First-principles data

According to r²SCAN, K hopping between interstitial positions in alpha-quartz germania (path: the lowest for long-range travel along one line, charge +1) (remark: not checked against measurements) has a migration barrier at a hydrostatic volume change of -1.5% of 0.175 eV, a migration barrier at a hydrostatic volume change of +1.5% of 0.157 eV, a migration barrier at -2% biaxial strain in the (001) plane of 0.195 eV, a migration barrier at +2% biaxial strain in the (001) plane of 0.133 eV, a migration barrier at -1% strain under uniaxial stress along [100] in the most favourable orientation of 0.217 eV and a migration barrier at +1% strain under uniaxial stress along [100] in the most favourable orientation of 0.128 eV.
At the r²SCAN level, diffusion of the Al_Sc-V_Sc complex in cubic scandia (space group Ia-3) (path: the lowest for long-range travel, charge -3) (remark: a rival form or path lies close; the pair may not be bound; not checked against measurements) shows a migration barrier at a hydrostatic volume change of -1.5% of 2.095 eV, a migration barrier at a hydrostatic volume change of +1.5% of 2.085 eV, a migration barrier at -2% biaxial strain in the (001) plane in the most favourable orientation of 1.910 eV, a migration barrier at +2% biaxial strain in the (001) plane in the most favourable orientation of 1.884 eV, a migration barrier at -1% strain under uniaxial stress along [110] in the most favourable orientation of 2.036 eV and a migration barrier at +1% strain under uniaxial stress along [110] in the most favourable orientation of 2.038 eV.